DFT results

We ran DFT-r2SCAN on N on O's site in monoclinic HfO2 (space group P21/c) (on the O site with 4 Hf neighbours at a mean 2.20 Å, net spin 1 μB at charge 0 and 0 μB at charge -1, in a metastable form at charge 0) (remark: one charge is never the lowest (negative U); such values missed their lab check) and found that its effective phonon energy (charge 0, along the 0/-1 configuration coordinate) is 26 meV, its relaxation energy (charge -1, from the geometry of charge 0) is 1.16 eV, its Huang Rhys factor (charge -1, from the geometry of charge 0) is 31, its effective phonon energy (charge -1, along the 0/-1 configuration coordinate) is 32 meV and its emission width at 0 K (electron capture at charge 0) is 0.53 eV.
When Fᵢ in monoclinic IGZO (InGaZnO₄) (space group P2/m, #10) (cation-ordered structure, total magnetic moment 2 μB for q = +1 and 1 μB for q = 0, metastable configuration at q = 0) is calculated with DD-r²SCAN (remark: the same atoms are lower as another defect; such values missed their lab check), the effective phonon energy (charge +1, along the +1/0 configuration coordinate) is 23 meV, the relaxation energy (charge 0, from the geometry of charge +1) is 1.47 eV, the Huang Rhys factor (charge 0, from the geometry of charge +1) is 55, the effective phonon energy (charge 0, along the +1/0 configuration coordinate) is 24 meV and the emission width at 0 K (electron capture at charge +1) is 0.47 eV.